Mg3CdZn2S6 (P3m1) by TM (remark: doubtful: it includes the strain energy of another functional's geometry) -> formation enthalpy -1.08 eV/atom
La4Ni4As2SbP (Imm2) by vdW-DF2 -> formation enthalpy -1.00 eV/atom
Ca4Mg4Sn3Ge (I4mm) by LDA -> formation enthalpy -0.57 eV/atom
Ba2ZrTiO6 (Fm-3m) by LDA -> formation enthalpy -3.59 eV/atom
PtPdTe4 (P-3m1) by OFR2 -> formation enthalpy -0.39 eV/atom
Ca2CoPtN (P4/mmm) by HSE06 -> formation enthalpy -0.53 eV/atom
YRhAuCd (Pmmm) by PBEsol -> formation enthalpy -0.52 eV/atom
LaGaAl (P63/mmc) by optPBE-vdW -> formation enthalpy -0.63 eV/atom
Ti3In (Pm-3n) by r2SCAN -> formation enthalpy -0.18 eV/atom
ScInGaN3 (P3m1) by WC -> formation enthalpy -0.64 eV/atom
HfLi3CuZn (R3m) by N12 -> formation enthalpy 0.15 eV/atom
Sb3P (P-1) by r²SCAN+D3(BJ) -> formation enthalpy 0.09 eV/atom
Ta2W2Cu (I4/mmm) by optB86b-vdW -> formation enthalpy 0.07 eV/atom
Pb3Si4 (R-3m) by HSE06 (remark: doubtful: it includes the strain energy of another functional's geometry) -> formation enthalpy 0.41 eV/atom
CdZn6S7 (R3m) by SevenNet-0 (machine-learned potential) -> formation enthalpy -0.78 eV/atom
Ti3SSe5 (P3m1) by r²SCAN+D3(BJ) -> formation enthalpy -1.35 eV/atom
Zr4Pd4Li3Ag (Imm2) by r²SCAN+SOC (remark: doubtful: it includes the strain energy of another functional's geometry) -> formation enthalpy -0.36 eV/atom
LiBiS2 (R-3m) by RPA@r²SCAN -> formation enthalpy -0.73 eV/atom
Ga2BN2P (Imm2) by SCAN (remark: doubtful: it includes the strain energy of another functional's geometry) -> formation enthalpy -0.48 eV/atom
CdMgS2 (Pmn21) by PBEsol -> formation enthalpy -1.03 eV/atom
Sr2PtPd3 (R-3m) by vdW-DF3-opt2 -> formation enthalpy -0.73 eV/atom
Ta2HfVN4 (P4mm) by PBEsol -> formation enthalpy -1.26 eV/atom
ZrNbAs (P4/nmm) by r2SCAN -> formation enthalpy -0.94 eV/atom
Ag2PbTiS2Se2 (C2) by WC (remark: doubtful: it includes the strain energy of another functional's geometry) -> formation enthalpy -0.52 eV/atom